First-principles data

Within HSE06 on r2SCAN+rVV10 geometries, polar orthorhombic HfO2 (space group 29) with cation-site Ca at 3.12% and compensating O vacancies on 1.56% of the O sublattice (stress-free, single Hf31CaO63 special quasirandom structure, lowest-barrier path found without constraints for polarization reversal in 32 formula units) is found to have a calculated bandgap (at the transition state) of 5.3 eV. the reactant complex of the gas-phase ligand exchange Rh(CH2CHCHCH2)Cp + Al(CH3)3 → Rh(CH2CHCHCH2)(CH3) + Al(CH3)2Cp (spin singlet) was studied in ωB97X-D3(BJ), where its entropy difference ΔS vs. free reactants (298 K, 1 bar) equals -188.4 J/(mol K), its r_Rh–Al (extra reactant–reactant bond) equals 2.84 Å, its Rh-Al Mayer bond order (extra bond between the reactants) equals 0.14 and its sum of Hirshfeld atomic charges Σq over the fragment from reactant 1 equals 0.34 e.